First-principles data

Within r²SCAN, BaSrF4 (P4/mmm) is found to have a vibrational free energy (50 K) of 36 meV/atom, a vibrational free energy (100 K) of 33 meV/atom, a vibrational free energy (200 K) of 18 meV/atom, a vibrational free energy (298 K) of -8 meV/atom, a vibrational free energy (600 K) of -130 meV/atom and a vibrational free energy (1000 K) of -350 meV/atom.
Within r²SCAN, Ca2Pt2Ga (C2/c) is found to have a vibrational free energy (50 K) of 25 meV/atom, a vibrational free energy (100 K) of 19 meV/atom, a vibrational free energy (200 K) of -4 meV/atom, a vibrational free energy (298 K) of -38 meV/atom, a vibrational free energy (600 K) of -187 meV/atom and a vibrational free energy (1000 K) of -445 meV/atom.
CaCu2S2 (P-3m1) was studied in r²SCAN, where its vibrational free energy (50 K) equals 32 meV/atom, its vibrational free energy (100 K) equals 28 meV/atom, its vibrational free energy (200 K) equals 9 meV/atom, its vibrational free energy (298 K) equals -21 meV/atom, its vibrational free energy (600 K) equals -154 meV/atom and its vibrational free energy (1000 K) equals -391 meV/atom.
Within r²SCAN, BaAl4O7 (C2/c) is found to have a vibrational free energy (50 K) of 84 meV/atom, a vibrational free energy (100 K) of 82 meV/atom, a vibrational free energy (200 K) of 75 meV/atom, a vibrational free energy (298 K) of 61 meV/atom, a vibrational free energy (600 K) of -14 meV/atom and a vibrational free energy (1000 K) of -165 meV/atom.
Within r²SCAN, ScCoAl5 (P4/mmm) is found to have a vibrational free energy (50 K) of 48 meV/atom, a vibrational free energy (100 K) of 47 meV/atom, a vibrational free energy (200 K) of 38 meV/atom, a vibrational free energy (298 K) of 19 meV/atom, a vibrational free energy (600 K) of -79 meV/atom and a vibrational free energy (1000 K) of -266 meV/atom.
FeSnF6 (P-1) was studied in r2SCAN+U, where its vibrational free energy (50 K) equals 51 meV/atom, its vibrational free energy (100 K) equals 48 meV/atom, its vibrational free energy (200 K) equals 35 meV/atom, its vibrational free energy (298 K) equals 13 meV/atom, its vibrational free energy (600 K) equals -94 meV/atom and its vibrational free energy (1000 K) equals -293 meV/atom.
Within r²SCAN, dilithium acetylide (Immm) is found to have a vibrational free energy (50 K) of 85 meV/atom, a vibrational free energy (100 K) of 84 meV/atom, a vibrational free energy (200 K) of 78 meV/atom, a vibrational free energy (298 K) of 65 meV/atom, a vibrational free energy (600 K) of -11 meV/atom and a vibrational free energy (1000 K) of -165 meV/atom.
Ba12Cl5F19 (P-62m) was studied in r²SCAN, where its vibrational free energy (50 K) equals 31 meV/atom, its vibrational free energy (100 K) equals 26 meV/atom, its vibrational free energy (200 K) equals 7 meV/atom, its vibrational free energy (298 K) equals -24 meV/atom, its vibrational free energy (600 K) equals -160 meV/atom and its vibrational free energy (1000 K) equals -401 meV/atom.
Within r2SCAN+U, CaLaBiFeO6 (Pc) is found to have a vibrational free energy (50 K) of 50 meV/atom, a vibrational free energy (100 K) of 48 meV/atom, a vibrational free energy (200 K) of 35 meV/atom, a vibrational free energy (298 K) of 15 meV/atom, a vibrational free energy (600 K) of -89 meV/atom and a vibrational free energy (1000 K) of -284 meV/atom.
Sr4CaS5 (I4/mmm) was studied in r2SCAN+rVV10, where its vibrational free energy (50 K) equals 31 meV/atom, its vibrational free energy (100 K) equals 28 meV/atom, its vibrational free energy (200 K) equals 10 meV/atom, its vibrational free energy (298 K) equals -19 meV/atom, its vibrational free energy (600 K) equals -150 meV/atom and its vibrational free energy (1000 K) equals -383 meV/atom.
Within r2SCAN+rVV10, In2TeS5 (P1) is found to have a vibrational free energy (50 K) of 33 meV/atom, a vibrational free energy (100 K) of 28 meV/atom, a vibrational free energy (200 K) of 6 meV/atom, a vibrational free energy (298 K) of -26 meV/atom, a vibrational free energy (600 K) of -165 meV/atom and a vibrational free energy (1000 K) of -409 meV/atom.
Within r²SCAN, NaBa3PdO6 (R-3c) is found to have a vibrational free energy (50 K) of 47 meV/atom, a vibrational free energy (100 K) of 45 meV/atom, a vibrational free energy (200 K) of 31 meV/atom, a vibrational free energy (298 K) of 9 meV/atom, a vibrational free energy (600 K) of -100 meV/atom and a vibrational free energy (1000 K) of -303 meV/atom.
Within r²SCAN, TbGa3 (P63/mmc) is found to have a vibrational free energy (50 K) of 24 meV/atom, a vibrational free energy (100 K) of 19 meV/atom, a vibrational free energy (200 K) of -4 meV/atom, a vibrational free energy (298 K) of -39 meV/atom, a vibrational free energy (600 K) of -188 meV/atom and a vibrational free energy (1000 K) of -447 meV/atom.
minrecordite CaZn(CO3)2 was studied in r²SCAN, where its vibrational free energy (50 K) equals 102 meV/atom, its vibrational free energy (100 K) equals 101 meV/atom, its vibrational free energy (200 K) equals 93 meV/atom, its vibrational free energy (298 K) equals 78 meV/atom, its vibrational free energy (600 K) equals 3 meV/atom and its vibrational free energy (1000 K) equals -145 meV/atom.
benitoite-type BaSi4O9 was studied in r²SCAN, where its vibrational free energy (50 K) equals 96 meV/atom, its vibrational free energy (100 K) equals 95 meV/atom, its vibrational free energy (200 K) equals 89 meV/atom, its vibrational free energy (298 K) equals 77 meV/atom, its vibrational free energy (600 K) equals 10 meV/atom and its vibrational free energy (1000 K) equals -130 meV/atom.
Within r2SCAN+rVV10, Ag2Bi2Al2S3Cl8 (P-62c) is found to have a vibrational free energy (50 K) of 32 meV/atom, a vibrational free energy (100 K) of 26 meV/atom, a vibrational free energy (200 K) of 2 meV/atom, a vibrational free energy (298 K) of -33 meV/atom, a vibrational free energy (600 K) of -181 meV/atom and a vibrational free energy (1000 K) of -435 meV/atom.